DFT results

compound & space group & system & functional & remark & result \\
\hline
SiGe & P6̄m2 & at a pressure of 3 GPa & PBEsol on HSE06 bands+SOC & - & hole mobility at 300 K (along c) 2465 cm²/(V s) \\
SnSiGe₂ & P4̄m2 & - & PBEsol on HSE06 bands+SOC & doubtful & hole mobility at 300 K (along c) 2677 cm²/(V s); hole mobility at 300 K (normal to the strained plane) 2677 cm²/(V s) \\
BaAlSnH & P3m1 & - & PBEsol on HSE06 bands+SOC & doubtful & hole mobility at 300 K (along c) 173.1 cm²/(V s) \\
CaAlSnH & P3m1 & - & PBEsol on HSE06 bands+SOC & doubtful & hole mobility at 300 K (along c) 204.3 cm²/(V s) \\
GeSi₂ & P3̄m1 & - & PBEsol on HSE06 bands+SOC & - & hole mobility at 300 K (along c) 977.5 cm²/(V s) \\
GaBP₂ & R3m & - & PBEsol on HSE06 bands+SOC & doubtful & hole mobility at 300 K (along c) 268.4 cm²/(V s) \\
Al2PAs & P-4m2 & at 8 GPa & PBEsol on HSE06 bands+SOC & doubtful & hole mobility at 300 K (along c) 175.7 cm²/(V s) \\
AlSbSiS & P3m1 & - & PBEsol on HSE06 bands+SOC & doubtful & hole mobility at 300 K (along c) 0.558 cm²/(V s) \\
chalcopyrite BeGeN₂ & - & - & PBEsol on HSE06 bands+SOC & doubtful & hole mobility at 300 K (along c) 104.5 cm²/(V s) \\